Computed values

r²SCAN ΔSCF run on a-InGaZnO4 (cooling rate 3 K/ps), In atom (with a share of the trapped electrons; neighbours O at 2.14, 2.18 and 2.29 Å; nearest metal In at 2.84 Å; 3.81 Å from the defect) at an O vacancy holding one H (charge -1; as H on metal; the missing O was bonded to 1 In, 1 Ga and 2 Zn; nearest metals Zn at 1.6 Å, Zn at 1.9 Å, Ga at 2.2 Å, In at 2.6 Å and Ga at 3.0 Å) (remark: not checked against measurements; a learned potential made the glass; metals trap two of the electrons, and in HSE06 such forms are almost never as stable as charge +1; without the cell's charged background, about 0.2 eV higher per unit of positive charge) finished: XPS chemical shift ΔE_b of the In 3d level relative to its mean in the defect-free film = -0.31 eV
r²SCAN ΔSCF run on amorphous oxide of In and Zn in the atomic ratio 5:1, In atom (neighbours O at 2.01, 2.14, 2.19 and 2.25 Å; H at 1.83 Å; nearest metal In at 3.22 Å; 1.83 Å from the defect) at an O vacancy holding one H (charge +1; as H on metal; the missing O was bonded to 3 In and 1 Zn; nearest metals In at 2.0 Å, Zn at 2.5 Å, In at 2.6 Å, In at 2.8 Å and In at 3.0 Å) (remark: not checked against measurements; a learned potential made the glass; without the cell's charged background, about 0.2 eV higher per unit of positive charge) finished: XPS chemical shift ΔE_b of the In 3d level relative to its mean in the defect-free film = 0.43 eV
r²SCAN ΔSCF run on amorphous In2O3, In atom (neighbours O at 2.09, 2.13, 2.21, 2.22 and 2.40 Å; H at 2.00 Å; nearest metal In at 3.35 Å; 2.0 Å from the defect) at interstitial H (charge -1; as H on metal; nearest metals In at 2.0 Å, In at 2.0 Å, In at 2.6 Å, In at 2.8 Å and In at 3.4 Å) (remark: not checked against measurements; a learned potential made the glass; usually not the lowest form at this charge; without the cell's charged background, about 0.2 eV higher per unit of positive charge) finished: XPS chemical shift ΔE_b of the In 3d level relative to its mean in the defect-free film = -0.28 eV
r²SCAN ΔSCF run on amorphous oxide of In and Zn in the atomic ratio 1:5, In atom (with a share of the trapped electrons; neighbours O at 2.10, 2.14, 2.17 and 2.18 Å; nearest metal Zn at 2.79 Å; 4.47 Å from the defect) at interstitial H (charge -1; as a hydroxyl; nearest metals Zn at 2.3 Å, Zn at 2.3 Å, In at 2.5 Å, Zn at 2.6 Å and Zn at 2.6 Å) (remark: not checked against measurements; a learned potential made the glass; it may ionize in a larger cell; metals trap two of the electrons, and in HSE06 such forms are almost never as stable as charge +1; includes a lasting rearrangement of the glass; without the cell's charged background, about 0.2 eV higher per unit of positive charge) finished: XPS chemical shift ΔE_b of the In 3d level relative to its mean in the defect-free film = -0.80 eV
r²SCAN ΔSCF run on a-InGaZnO (In:Ga:Zn = 1:3:6), In atom (with a share of the trapped electrons; neighbours O at 2.18, 2.25, 2.32 and 2.45 Å; nearest metal Zn at 2.91 Å; 2.85 Å from the defect) at an O vacancy holding one H (charge -1; as H on metal; the missing O was bonded to 1 In, 1 Ga and 2 Zn; nearest metals Ga at 1.9 Å, Zn at 2.0 Å, Zn at 2.3 Å, In at 2.9 Å and Zn at 3.5 Å) (remark: not checked against measurements; a learned potential made the glass; it may ionize in a larger cell; metals trap two of the electrons, and in HSE06 such forms are almost never as stable as charge +1; without the cell's charged background, about 0.2 eV higher per unit of positive charge) finished: XPS chemical shift ΔE_b of the In 3d level relative to its mean in the defect-free film = -0.99 eV
HSE06 ΔSCF on r²SCAN geometries run on a-InGaZnO (In:Ga:Zn = 1:3:2), In atom (with a share of the trapped electrons; neighbours O at 2.06, 2.17, 2.24 and 2.43 Å; nearest metal Ga at 2.57 Å; 4.96 Å from the defect) at an O vacancy holding one H (charge -1; as H on metal; the missing O was bonded to 2 Ga and 1 Zn; nearest metals Zn at 1.9 Å, Ga at 2.0 Å, Ga at 2.7 Å, Ga at 3.2 Å and In at 3.4 Å) (remark: not checked against measurements; a learned potential made the glass; metals trap two of the electrons, and in HSE06 such forms are almost never as stable as charge +1; without the cell's charged background, about 0.2 eV higher per unit of positive charge) finished: XPS chemical shift ΔE_b of the In 3d level relative to its mean in the defect-free film = -0.59 eV
r²SCAN ΔSCF run on a-InGaZnO (In:Ga:Zn = 2:1:2), In atom (with a share of the trapped electrons; neighbours O at 2.04, 2.18 and 2.19 Å; nearest metal Zn at 2.56 Å; 1.87 Å from the defect) at an O vacancy (charge 0; the missing O was bonded to 2 In and 2 Zn; nearest metals Zn at 1.8 Å, In at 1.9 Å, Zn at 2.2 Å, In at 2.5 Å and In at 2.9 Å) (remark: not checked against measurements; a learned potential made the glass; it may ionize in a larger cell) finished: XPS chemical shift ΔE_b of the In 3d level relative to its mean in the defect-free film = -0.70 eV
r²SCAN ΔSCF run on a-InGaZnO (In:Ga:Zn = 2:1:3), In atom (neighbours O at 2.14, 2.19, 2.21 and 2.27 Å; H at 1.84 Å; nearest metal Ga at 3.13 Å; 1.84 Å from the defect) at an O vacancy holding one H (charge +1; as H on metal; the missing O was bonded to 2 In, 1 Ga and 1 Zn; nearest metals In at 2.1 Å, In at 2.3 Å, Ga at 2.3 Å, Zn at 3.0 Å and Zn at 3.4 Å) (remark: not checked against measurements; a learned potential made the glass; without the cell's charged background, about 0.2 eV higher per unit of positive charge) finished: XPS chemical shift ΔE_b of the In 3d level relative to its mean in the defect-free film = 0.23 eV
LAK ΔSCF on r²SCAN geometries run on amorphous oxide of In and Ga in the atomic ratio 2:1, In atom (neighbours O at 2.05, 2.17, 2.19, 2.21 and 2.37 Å; H at 1.89 Å; nearest metal Ga at 3.11 Å; 1.89 Å from the defect) at an O vacancy holding two H (charge +2; as one H on metal and a hydroxyl; the missing O was bonded to 3 In and 1 Ga; nearest metals In at 2.1 Å, Ga at 2.1 Å, In at 2.4 Å, In at 2.6 Å and In at 3.3 Å) (remark: not checked against measurements; a learned potential made the glass; without the cell's charged background, about 0.2 eV higher per unit of positive charge) finished: XPS chemical shift ΔE_b of the In 3d level relative to its mean in the defect-free film = 0.11 eV
HSE06 ΔSCF run on a-Al2O3 on a-InGaZnO4, In atom (bonded to 4 O at 2.08 to 2.16 Å and 1 F at 2.30 Å; bonded to the added F; 0.6 Å into the amorphous Al2O3 from the interface) at an O vacancy with added F (charge +1; 2.3 Å into the amorphous Al2O3 from the interface) in a stack (remark: atoms' shifts narrowly missed their lab check; one small model of the interface) finished: In 3d core-level shift (CLS) referenced to the same atom in the defect-free cell = 0.45 eV
HSE06 ΔSCF on r²SCAN geometries run on amorphous oxide of In and Zn in the atomic ratio 1:1, random atom, pristine (remark: not checked against measurements; a learned potential made the glass) finished: In 3d BE shift vs. the defect-free film's In mean (average of 8 sites) = 0.18 eV, E_b(In 3d, lowest of 8 sites) − E_b(In 3d, defect-free film mean) = -0.26 eV, highest of 8 site-resolved indium 3d binding-energy shifts, with the indium mean in the defect-free film taken as zero = 0.63 eV, 1-standard-deviation spread of the In 3d XPS chemical shift over 8 sites = 0.32 eV, mean In 3d core-level binding-energy shift over the 3 sites bonded to 5 O (relative to the In mean in the defect-free film) = 0.14 eV, mean In 3d core-level binding-energy shift over the 5 sites bonded to 6 O (relative to the In mean in the defect-free film) = 0.20 eV
PBEsol ΔSCF on HSE06 geometries run on Al2O3 on InP(001) with In termination, In atom (bonded to 3 O at 2.05 to 2.37 Å and 2 P at 2.61 to 2.82 Å; 0.2 Å into the InP from the interface) in a stack (remark: atoms' shifts narrowly missed their lab check; one small model of the interface) finished: In 3d core-level shift with respect to the mean binding energy in the InP interior = 0.22 eV, initial-state component of the indium 3d chemical shift from the mean peak position inside the InP = -0.20 eV, screening contribution to the In 3d binding energy shift relative to the average in the InP interior = 0.42 eV